crystal  symmetry  theory  K0 [GPa]
AgZn3GaS5  C2221, no. 20  r2SCAN  75
Rb2AgAu3I8  C2/c  r2SCAN+rVV10  16
La2C2F  C2/m, no. 12  r2SCAN  63
KCu2NbS4  Ama2, no. 40  r2SCAN  24
La5In3  I4/mcm, no. 140  r2SCAN+rVV10  42
Li2Ga2GeS6  Fdd2, no. 43  r2SCAN  34
LaIr4Ge6  I-42m, no. 121  r2SCAN  162
AgCuGa2O4  P-6m2  r2SCAN+rVV10  172
P2Te3  R-3m  r2SCAN+D4  35
HfTi6Sn4  R-3m, no. 166  r2SCAN  110
Ba15Cu8CoO24  P1, no. 1  r2SCAN+U  84
TaWMo  Fmm2  r2SCAN  264
Ti3N  R-3c, no. 167  r2SCAN+rVV10  170
ScCu4Zn8  I4/mmm, no. 139  r2SCAN  114
Sr24Hf3TcO32  Pm-3m, no. 221  r2SCAN  94
Zr4Zn2N  Fd-3m  r2SCAN  136